Simulation summary

second TS in the aqueous Hf-O bond-breaking reaction between HF and the Hf(OH)3-OHf(OH)3 cluster model of HfO2, 4 further explicit waters, etchant at 1 mol/L, a path on which the metal first binds the new group; at this point: 2 H transfers by ωB97M-V/SMD//B3LYP-D4 => Wiberg bond index of the Hf–O bond to the leaving group 0.32, IAO partial charge of the central Hf 1.76 e, IAO atomic charge on the departing O atom -0.76 e